Calculated properties

With PBEsol on r²SCAN+rVV10 geometries, we obtain for a shorted capacitor of polar (Pca21) Hf0.5Zr0.5O2 (001) between Mo(111) electrodes (8 cation planes thick, ordered alloy, bcc Mo strained to fit the film, abrupt single-domain model, polarization counted from cubic fluorite) (remark: the same calculation in HSE06 missed its lab check; the electrode is strained by up to 6.3%; an electrode reconstructed) an electron barrier height for polarization directed away from the interface of 1.07 eV, a conduction-band offset from the electrode Fermi level (P toward the interface) of 2.10 eV and a Schottky barrier for holes ΦBp (P toward the contact) of 1.96 eV.
Calculations on a shorted capacitor of tetragonal (P4mm) KNbO3 (001) between Ru-ended RuAl(001) electrodes (16 cation planes thick, ending in NbO2 below and KO above, CsCl-type RuAl strained to fit the film, abrupt single-domain model, polarized toward the top interface) with TASK on r²SCAN+rVV10 geometries (remark: the same calculation in HSE06 missed its lab check; the electrode is strained by up to 5.8%; sensitive to the k-mesh; carriers spilled into the film in r2SCAN+rVV10, so barriers and fields reflect a pinned band edge, not the interface) yield an electron barrier height for polarization directed away from the interface of 0.67 eV, a conduction-band offset from the electrode Fermi level (P toward the interface) of -0.26 eV, a p-type Schottky barrier with polarisation pointing away from the interface of 1.77 eV and a Schottky barrier for holes ΦBp (P toward the contact) of 2.69 eV.
With TASK on r²SCAN+rVV10 geometries, we obtain for a ferroelectric Pca2_1 HfO2(001) film sandwiched between Ti-terminated TiN(111) electrodes under short-circuit conditions (8 cation planes thick, rock-salt TiN strained to fit the film, abrupt single-domain model, polarization counted from cubic fluorite, with 1 O added for each outermost cation at its top interface, polarized toward the top interface) (remark: the same calculation in HSE06 missed its lab check) an electron barrier height for polarization directed away from the interface of 1.48 eV, a conduction-band offset from the electrode Fermi level (P toward the interface) of 1.12 eV, a p-type Schottky barrier with polarisation pointing away from the interface of 4.35 eV and a Schottky barrier for holes ΦBp (P toward the contact) of 4.72 eV.
With spin-polarized r²SCAN+rVV10 on geometries relaxed without spin, we obtain for a shorted capacitor of tetragonal (P4mm) PbTiO3 (001) on SrO-ended SrRuO3(001) and under Al(001) (17 cation planes thick, ending in TiO2, cubic perovskite SrRuO3 and fcc Al strained to fit the film, abrupt single-domain model, polarized away from the top interface, reached by spontaneous reversal from the opposite polarity) (remark: the same calculation in HSE06 missed its lab check; an electrode reconstructed; carriers spilled into the film in r2SCAN+rVV10, so barriers and fields reflect a pinned band edge, not the interface) an electron barrier height for polarization directed away from the interface of -0.14 eV, a conduction-band offset from the electrode Fermi level (P toward the interface) of -0.13 eV, a p-type Schottky barrier with polarisation pointing away from the interface of 2.13 eV and a Schottky barrier for holes ΦBp (P toward the contact) of 2.12 eV.